Calculated properties

crystal  space group  system  theory  result
Be4Sn4P4Bi3Sb  P1  -  MACE-MPA-0 (machine-learned potential)  G_Hill 22.25 GPa; modulus of elasticity (Hill average) 58.54 GPa; maximum zone-centre phonon frequency ω_max of the modelled cell 563.1 cm^-1; ΔH_mix relative to BeSnPBi (Cc) and BeSnPSb (Cc) 1.275 meV per atom; Poisson's ratio νH in the Hill approximation 0.316; vL (polycrystal) 3.760 km s⁻¹
Ni3Si4  C2/m  (001) face, d_slab = 17.9 Å  HISS  theoretical energy gap 0.00 eV